Simulation summary

rev-vdW-DF2 predicts that Mo1 S8 W3 [Imm2] (-3% biaxial strain in the (010) plane) has a harmonic average of the effective mass of holes over crystal directions of 0.889 m0, a strain energy per atom of 31.50 meV per atom and a direction-averaged in-plane stress σ$_{ip}$ (positive for tension) of -9.667 GPa.

PET-OMat-S (machine-learned potential) gives Mo2 Ni1 Si2 [C2/m] (+1% uniaxial strain along [001]) a volume per atom of 13 Å^3/atom.

SevenNet-l3i5+D3(BJ) (machine-learned potential) gives HfS2O6 [P-3m1] a volume per atom of 15 Å^3/atom.

DFT (r2SCAN) predicts that Ga4 Gd1 O12 Y3 [Pm] has an enthalpy of formation of -3.0 eV per atom.

DFT (LDA) gives As2 Cd1 [I4$_1$22] a lowest photon energy hν with α ≥ 10 μm⁻¹ of 1.430 eV, a reflectance R at λ = 589 nm of 50.78 %, an optical constant n at 589 nm of 4.977, an optical extinction coefficient at a wavelength of 589 nm of 2.173, an optical constant n at 193 nm of 1.116 and an optical extinction coefficient at a wavelength of 193 nm of 2.233.

MACE-MPA-0 (machine-learned potential) gives CsNaOsO4 [I-4] (remark: without LO-TO splitting) a highest Γ-point phonon frequency of 857 1/cm.

DFT (LDA) gives Hg2 Pb3 Sn1 Te6 [P3m1] a mean density of states in a window of roughly ±0.4 eV centred on E$_F$ of 0.364 states/eV per atom.

hybrid DFT (HSE06) predicts that Mg1 Pb2 Se5 Sn2 [R3m] has a theoretical band-gap energy of 0.3 eV.